Compound; Symmetry; Method; Result
ZrFeGa; Imma; r2SCAN; "magnetization 0.36 T; spin polarisation at the Fermi level 2 %"
tetragonal Ag2 Rb1 S4 Sb1; I-42m; r²SCAN+rVV10 shifted to the HSE06 gap; "static refractive index n(0) 2.42; high-frequency dielectric constant 5.84; refractive index at 589 nm 2.67; Δn (long-wavelength limit) 0.195; birefringence (λ = 589 nm) 0.254; threshold energy for direct absorption of 1 per micrometer 2.47 eV"